Calculated properties

When perovskite CaTiO3 with 4 Na for Ca and 4 Ta for Ti in 8 formula units (one quasi-random cell, stress-free, space group P1, pseudocubic axes a ≤ b ≤ c) is calculated with PBEsol on r2SCAN+rVV10 geometries (remark: not checked against measurements), the mean Born dynamical charge of oxygen in the a direction is -3.08 e, the ⟨Z*bb⟩ of O is -3.03 e and the average Born effective charge of O along the c axis is -2.98 e.